First-principles data

We ran r²SCAN on Na2PbP2O7 [P-1, #2] and found that its shear modulus of elasticity is 22.4 GPa, its Young's modulus (Y) is 57.2 GPa, its Poisson's coefficient ν is 0.28, its mass per unit volume is 4.48 g/cm^3, its bulk modulus under hydrostatic loading is 40.6 GPa and its Ranganathan–Ostoja-Starzewski anisotropy index is 2.1.
When LaMgIrO6 [P312, #149] is calculated with r²SCAN, the shear modulus of elasticity is 42.8 GPa, the Young's modulus (Y) is 115 GPa, the Poisson's coefficient ν is 0.34, the mass per unit volume is 6.22 g/cm^3, the bulk modulus under hydrostatic loading is 121 GPa and the Ranganathan–Ostoja-Starzewski anisotropy index is 0.75.
We ran r²SCAN on Sc6ZrSn [P4/mmm, #123] and found that its shear modulus of elasticity is 29.2 GPa, its Young's modulus (Y) is 75.9 GPa, its Poisson's coefficient ν is 0.30, its mass per unit volume is 4.17 g/cm^3, its bulk modulus under hydrostatic loading is 62.7 GPa and its Ranganathan–Ostoja-Starzewski anisotropy index is 2.3.
Experimentally, Ca(NH2)2 (anatase type, I41/amd) has a density of 1.74 g/cm³ (pycnometry). When Ca(NH2)2 [P21/c, #14] is calculated with r²SCAN, the shear modulus of elasticity is 14.6 GPa, the Young's modulus (Y) is 38.7 GPa, the Poisson's coefficient ν is 0.33, the mass per unit volume is 1.78 g/cm^3, the bulk modulus under hydrostatic loading is 36.6 GPa and the Ranganathan–Ostoja-Starzewski anisotropy index is 4.1.
When Mg3CdTe4 [P-43m, #215] is calculated with r2SCAN+rVV10, the shear modulus of elasticity is 13.2 GPa, the Young's modulus (Y) is 35.6 GPa, the Poisson's coefficient ν is 0.35, the mass per unit volume is 4.29 g/cm^3, the bulk modulus under hydrostatic loading is 39.5 GPa and the Ranganathan–Ostoja-Starzewski anisotropy index is 1.0.
In the lab, MgTi2O5 (Cmcm) shows a Young's modulus of 250 GPa (298 K) and a density of 3.66 g/cm³ (theoretical full density). In the lab, MgTi2O5 (karrooite (pseudobrookite type), Cmcm) shows a bulk modulus of 158 GPa (disordered cations, K' fixed at 4, high-pressure X-ray diffraction). We ran r²SCAN on MgTi2O5 [C2/c, #15] and found that its shear modulus of elasticity is 89.0 GPa, its Young's modulus (Y) is 229 GPa, its Poisson's coefficient ν is 0.28, its mass per unit volume is 3.95 g/cm^3, its bulk modulus under hydrostatic loading is 176 GPa and its Ranganathan–Ostoja-Starzewski anisotropy index is 0.23.
We ran r²SCAN on Sr2MnRh4Ge3 [P-4m2] and found that its shear modulus of elasticity is 47.0 GPa, its Young's modulus (Y) is 124 GPa, its Poisson's coefficient ν is 0.32, its mass per unit volume is 7.64 g/cm^3, its bulk modulus under hydrostatic loading is 115 GPa and its Ranganathan–Ostoja-Starzewski anisotropy index is 0.18.
When MgCrP4O12 [C2/c, #15] is calculated with r2SCAN+U, the shear modulus of elasticity is 38.9 GPa, the Young's modulus (Y) is 97.9 GPa, the Poisson's coefficient ν is 0.26, the mass per unit volume is 2.99 g/cm^3, the bulk modulus under hydrostatic loading is 65.0 GPa and the Ranganathan–Ostoja-Starzewski anisotropy index is 0.87.